wurtzite AlN containing 16.7 at.% boron relative to total cations, no applied stress, one SQS realization with cell contents Al40B8N48 by DFT (PBEsol) -> piezoelectrically stiffened longitudinal sound velocity along the c axis 11.00 km s⁻¹
wurtzite AlN with La on 33.3% of the cation sites, (0001) film at +1% biaxial strain, one quasi-random Al32La16N48 cell by DFT (PBEsol) (remark: not checked against measurements) -> piezoelectrically stiffened longitudinal sound velocity along the c axis 6.89 km s⁻¹
wurtzite Al0.67Sc0.33N with Ga on 8.33% of the cation sites, (0001) film at -2% biaxial strain, one quasi-random Al28Sc16Ga4N48 cell by DFT (r2SCAN) (remark: not checked against measurements) -> piezoelectrically stiffened longitudinal sound velocity along the c axis 8.97 km s⁻¹
AlN (wurtzite), Li content 16.7% and Ta content 16.7% of cation sites, no applied stress, one SQS realization with cell contents Al32Li8Ta8N48 by DFT (PBEsol) -> piezoelectrically stiffened longitudinal sound velocity along the c axis 6.49 km s⁻¹
wurtzite AlN with La on 16.7% of the cation sites, (0001) film at -2% biaxial strain, one quasi-random Al40La8N48 cell by r²SCAN+rVV10 (remark: not checked against measurements) -> piezoelectrically stiffened longitudinal sound velocity along the c axis 8.97 km s⁻¹
wurtzite-phase AlN in which 12.5% of the cations are replaced by magnesium and 12.5% by zirconium, with the substituents filling entire cation columns along the polar axis, Al36Mg6Zr6N48 cell at its equilibrium lattice parameters by hybrid DFT (HSE06) -> piezoelectrically stiffened longitudinal sound velocity along the c axis 9.46 km s⁻¹
wurtzite GaN containing 33.3 at.% indium relative to total cations, film orientation (0001), +1% biaxial strain, Ga32In16N48 simulation cell, one quasi-random structure by DFT (r2SCAN) (remark: not checked against measurements) -> piezoelectrically stiffened longitudinal sound velocity along the c axis 7.03 km s⁻¹
GaN (wurtzite), Ca content 8.33% and Zr content 8.33% of cation sites, film orientation (0001), 0% biaxial strain, Ga40Ca4Zr4N48 simulation cell, one quasi-random structure by r²SCAN+rVV10 (remark: not checked against measurements) -> piezoelectrically stiffened longitudinal sound velocity along the c axis 7.34 km s⁻¹